{"compound": "rhombohedral TaV2Mo2", "space_group": "R-3m", "method": "r2SCAN", "bare plasma frequency ω_pl [eV]": 5.10, "v_F,rms [×10⁵ m/s]": 4.31, "figure of merit ρ_0λ [×10⁻¹⁶ Ω m²]": 9.23, "minimum unscreened plasma frequency [eV]": 5.04, "ω_p,max [eV]": 5.22, "product of resistivity and electron mean free path along the most favourable axis [×10⁻¹⁶ Ω m²]": 9.00}
{"compound": "cubic Ba2IrPtZn6", "space_group": "Fm-3m", "method": "r2SCAN", "Fermi-level DOS including spin-orbit effects [per eV per atom]": 0.23}
{"compound": "orthorhombic Sr2FeGaO5", "space_group": "Cmc21", "method": "r2SCAN+U", "m_e* along a [mₑ]": 2.6, "electron effective mass m_e* along the c direction [mₑ]": 6.9}
{"compound": "tetragonal CaLa2Si2", "space_group": "P4/mbm", "method": "r2SCAN", "calcium electric field gradient (V_zz) [×10²¹ V/m²]": 1.01, "η_Q(Ca)": 0.00, "magnitude of C_Q(Ca) [MHz]": 0.999, "Ca NQR frequency ν_NQR (highest line) [MHz]": 0.214, "lanthanum electric field gradient (V_zz) [×10²¹ V/m²]": 10.0, "η_Q(La)": 0.39}
{"compound": "hexagonal Mg3NiAl3Ge2", "space_group": "P-62m", "method": "r2SCAN", "mean Bader effective charge Q_B of Mg [e]": 1.61, "mean Bader effective charge Q_B of Ni [e]": -3.49, "mean Bader effective charge Q_B of Al [e]": 1.29, "mean Bader effective charge Q_B of Ge [e]": -2.60}
{"compound": "orthorhombic LiSc2NbN4", "space_group": "Fmm2", "method": "r2SCAN", "V/N [A^3/atom]": 10.9}
{"compound": "Na3Sc2TiTe6", "space_group": "C2/m", "method": "r2SCAN+rVV10", "effective mass m_n* for electrons 14° away from the a axis [mₑ]": 1.2, "m_e* along b [mₑ]": 2.1, "electron mass 14° off the ab-plane normal [mₑ]": 3.6}
{"compound": "monoclinic CuNbO3", "space_group": "C2/m", "method": "r2SCAN", "3d-projected electron count per Cu site in the occupied bands": 9.6, "Cu 3d-band center vs. VBM (occupied states) [eV]": -1.23, "4d-projected electron count per Nb site in the occupied bands": 2.5, "Nb 4d-band center vs. VBM (occupied states) [eV]": -5.58, "2p-projected electron count per O site in the occupied bands": 4.9, "O 2p-band center vs. VBM (occupied states) [eV]": -4.50}